DFT results

Compound	Space group	Functional	Remark	Result
Y-Sn compound Y5Sn4	#193	r2SCAN	-	avg. Im ε_inter for λ from 800 to 2500 nm 27
palladium silicide Pd3Si	#12	r2SCAN	-	plasma energy 2.31 eV; RMS Fermi velocity 4.55 ×10⁵ m/s; ρ·λ 44.8 ×10⁻¹⁶ Ω m²; lowest plasma frequency ωp 2.09 eV; maximum plasma frequency 2.49 eV; figure of merit ρλ along the optimal transport axis 41.0 ×10⁻¹⁶ Ω m²
wilkmanite (Ni3Se4)	C2/m	r2SCAN	-	real part of the dielectric constant at a wavelength of 633 nm -8.9; Im(ε) at 633 nm 19
RbEuPO4	#62	r2SCAN	-	formation energy -2.83 eV/atom
potassium silver carbonate	#54	r2SCAN	-	B/G 2.26; longitudinal sound velocity vL 3.96 km s⁻¹; shear sound velocity 2.09 km s⁻¹; Debye-averaged speed of sound 2.34 km s⁻¹; θ_Debye 286 K; κL,min 0.77 W/(m K)
Ca-Au-Al compound CaAu2Al	#194	r2SCAN	-	incompressibility 67 GPa
cesium scandium bromide Cs3Sc2Br9	#194	r2SCAN+rVV10	-	mean atoms-in-molecules (AIM) charge on Cs 0.86 e; mean atoms-in-molecules (AIM) charge on Sc 1.90 e; mean atoms-in-molecules (AIM) charge on Br -0.71 e
lanthanum iridium germanide LaIrGe2	#63	r2SCAN	-	intensity reflection coefficient at 450 nm 41 %; intensity reflection coefficient at 550 nm 44 %; intensity reflection coefficient at 633 nm 49 %; intensity reflection coefficient at 650 nm 49 %
lithium plutonium oxide LiPuO2	#14	r2SCAN	-	hole effective density of states (Nv) at room temperature 1.8e+21 per cm³; splitting between the top valence band and the next same-spin band 0.00 eV
Mg-Mn-Rh compound MgMn2Rh3	#123	r2SCAN	-	volume dependence of the magnetic moment, ∂ln m/∂ln V 0.49; bulk modulus B 155 GPa
VAlB	Cmcm	r2SCAN	-	imaginary dielectric function ε2 (interband only) at 3 eV 21; imaginary dielectric function ε2 (interband only) at 5 eV 12
La-Mg-Au-Tl compound La3Mg3AuTl2	#189	r2SCAN	-	nearest-neighbour bond length d(Mg–Au) 2.96 angstrom; nearest-neighbour bond length d(Mg–Tl) 3.08 angstrom; nearest-neighbour bond length d(La–Au) 3.18 angstrom
Ni-Sn compound Ni2Sn	#194	r2SCAN	metallic, and in good metals electrons carry most of the heat	B/G 3.77; longitudinal sound velocity vL 4.83 km s⁻¹; shear sound velocity 2.14 km s⁻¹; Debye-averaged speed of sound 2.41 km s⁻¹; θ_Debye 301 K; κL,min 0.89 W/(m K)
Sr8PdRh3O16	I-4	r2SCAN	-	volume 13.8 Å3/atom
lanthanum ruthenium hydride LaRuH5	#11	r2SCAN	-	imaginary dielectric function ε2 (interband only) at 3 eV 6.1; imaginary dielectric function ε2 (interband only) at 5 eV 6.8
Sc-Au-Ga compound Sc3AuGa3	#44	r2SCAN	-	volume 19.0 Å3/atom